Simulation summary

Within PBEsol, Au2Ga2S3Te [C2] (remark: doubtful) is found to have a mean distance to the closest neighbouring atom of 2.358 Å.
Within r2SCAN, Sc2AuGa3 [P3m1, #156] (+1.8% shear strain between [0001] and [11-20]) is found to have a mean distance to the closest neighbouring atom of 2.650 Å, a d_min(Ga–first shell) of 2.558 Å and a maximum first-shell bond length around gallium of 3.272 Å.